DFT results

formula; symmetry; method; calculated E_gap [eV]
Cu8Ga7O16Ta; P1; DFT-HSE06; 1.98
Ag8Cd4PdGe3Te12Se4; Cm; DFT-HSE06; 0.00
AlGeTe; R-3m; DFT-HSE06; 1.30
C2N2S2Sr; C2/c; DFT-HSE06; 5.01
Sb2Se2Te; R-3m; DFT-HSE06; 0.57
GeMnO3; C2/c; r2SCAN+U; 1.64
AlBaInTe4; P4/nbm; DD-r2SCANH with spin-orbit coupling; 1.72
O48Pb15VZr16; P1; DFT-HSE06; 2.35